DFT results

r2SCAN meta-GGA gives the Ba-Mg-Au compound BaMg5Au3 (#63) an elastic stiffness C11 of 66.4 GPa, an elastic stiffness C12 of 40.2 GPa, an elastic stiffness C13 of 44.7 GPa, an elastic stiffness C22 of 91.8 GPa, an elastic stiffness C23 of 36.9 GPa and an elastic stiffness C33 of 71.8 GPa.
r2SCAN meta-GGA gives Rb2ZnO2 (P21/c) an elastic stiffness C44 of 13.0 GPa, an elastic stiffness C55 of 13.8 GPa, an elastic stiffness C66 of 12.7 GPa, an elastic stiffness C15 of -5.7 GPa, an elastic stiffness C25 of -3.4 GPa and an elastic stiffness C35 of -4.5 GPa.
r²SCAN+rVV10 predicts that Na2H2P2O7·6H2O (#15) has an elastic stiffness C11 of 58.2 GPa, an elastic stiffness C12 of 18.4 GPa, an elastic stiffness C13 of 23.5 GPa, an elastic stiffness C22 of 58.9 GPa, an elastic stiffness C23 of 17.1 GPa and an elastic stiffness C33 of 46.1 GPa.
r2SCAN meta-GGA predicts that calcium niobium nitride (Ca3NbN3) (#63) has an elastic stiffness C11 of 163 GPa, an elastic stiffness C12 of 82.0 GPa, an elastic stiffness C13 of 55.8 GPa, an elastic stiffness C22 of 116 GPa, an elastic stiffness C23 of 45.4 GPa and an elastic stiffness C33 of 147 GPa.
r²SCAN+U gives manganese(II) metaphosphate (#15) an elastic stiffness C11 of 125 GPa, an elastic stiffness C12 of 60.1 GPa, an elastic stiffness C13 of 40.8 GPa, an elastic stiffness C22 of 104 GPa, an elastic stiffness C23 of 43.2 GPa and an elastic stiffness C33 of 195 GPa.
r2SCAN meta-GGA gives the La-Fe-Ru compound La2FeRu3 (#166) an elastic stiffness C11 of 135 GPa, an elastic stiffness C12 of 136 GPa, an elastic stiffness C13 of 106 GPa, an elastic stiffness C33 of 177 GPa, an elastic stiffness C44 of 14.7 GPa and an elastic stiffness C14 of 1.2 GPa.
r2SCAN meta-GGA gives magnesium hafnium zirconium nitride (MgHfZr2N4) (#10) an elastic stiffness C11 of 452 GPa, an elastic stiffness C12 of 116 GPa, an elastic stiffness C13 of 139 GPa, an elastic stiffness C22 of 478 GPa, an elastic stiffness C23 of 123 GPa and an elastic stiffness C33 of 439 GPa.
r2SCAN meta-GGA gives gadolinium aluminum oxide (GdAl22O34) (#2) an elastic stiffness C24 of 19.5 GPa, an elastic stiffness C25 of -3.5 GPa, an elastic stiffness C26 of -4.6 GPa, an elastic stiffness C34 of 3.3 GPa, an elastic stiffness C35 of 9.6 GPa and an elastic stiffness C36 of -9.3 GPa.
r2SCAN meta-GGA gives MgO (P3m1) an elastic stiffness C11 of 202 GPa, an elastic stiffness C12 of 105 GPa, an elastic stiffness C13 of 83.6 GPa, an elastic stiffness C33 of 185 GPa, an elastic stiffness C44 of 53.8 GPa and an elastic stiffness C14 of -0.1 GPa.
r2SCAN meta-GGA gives Ba3Sr2Ga2 (C2/m) an elastic stiffness C11 of 23.4 GPa, an elastic stiffness C12 of 12.9 GPa, an elastic stiffness C13 of 9.1 GPa, an elastic stiffness C22 of 26.5 GPa, an elastic stiffness C23 of 8.2 GPa and an elastic stiffness C33 of 24.9 GPa.
r²SCAN+rVV10 gives PSe (P21/c) an elastic stiffness C44 of 6.0 GPa, an elastic stiffness C55 of 4.9 GPa, an elastic stiffness C66 of 5.0 GPa, an elastic stiffness C15 of 1.4 GPa, an elastic stiffness C25 of -0.1 GPa and an elastic stiffness C35 of -0.4 GPa.
r²SCAN+rVV10 predicts that C11H8N2S (#4) has an elastic stiffness C44 of 5.3 GPa, an elastic stiffness C55 of 5.4 GPa, an elastic stiffness C66 of 3.3 GPa, an elastic stiffness C15 of 0.1 GPa, an elastic stiffness C25 of -1.3 GPa and an elastic stiffness C35 of 4.5 GPa.